{"compound": "Tl₃La₂TbS₆", "space_group": "C2/m, monoclinic", "method": "r²SCAN+rVV10", "me* [m0]": 1.20}
{"compound": "BaAu₂O₄", "space_group": "I4₁/a, tetragonal", "method": "r²SCAN", "me* [m0]": 5.00}
{"compound": "platinum pernitride", "space_group": "Pa3̄, cubic", "method": "r²SCAN", "me* [m0]": 0.60}
{"compound": "C₁₃H₁₄N₆O₂", "space_group": "P1̄, triclinic", "method": "r²SCAN+rVV10", "me* [m0]": 5.30}
{"compound": "Na2MgMnF6", "space_group": "P21/c", "method": "r²SCAN+U", "me* [m0]": 0.55}
{"compound": "SrAl₂(P₂O₇)₂", "space_group": "P1̄, triclinic", "method": "r²SCAN", "me* [m0]": 0.65}
{"compound": "BaSr2Bi2", "space_group": "P-3m1", "method": "r²SCAN+rVV10", "me* [m0]": 0.59}
{"compound": "Pr(ClO3)3·2H2O", "space_group": "P212121", "method": "r²SCAN+rVV10", "me* [m0]": 8.40}
{"compound": "NiU2O6", "space_group": "P321", "method": "r²SCAN+U", "me* [m0]": 17.00}
{"compound": "YAgS₂", "space_group": "P4̄2₁m, tetragonal", "method": "r²SCAN", "me* [m0]": 0.53}
{"compound": "Tl₄Pm₃ErS₈", "space_group": "R3̄m, rhombohedral", "method": "r²SCAN+rVV10", "me* [m0]": 0.99}
{"compound": "Rb4MnF6", "space_group": "R-3c", "method": "r²SCAN+U", "me* [m0]": 0.52}
{"compound": "yttrium thiophosphate", "space_group": "P1̄, triclinic", "method": "r²SCAN+rVV10", "me* [m0]": 1.00}
{"compound": "ZnSnP14", "space_group": "Pnma", "method": "r²SCAN", "me* [m0]": 1.10}
{"compound": "Nb₂Rh₂InSb", "space_group": "I4̄2d, tetragonal", "method": "r²SCAN", "me* [m0]": 0.32}
{"compound": "K₄ZnP₂S₈", "space_group": "P1̄, triclinic", "method": "r²SCAN+rVV10", "me* [m0]": 1.20}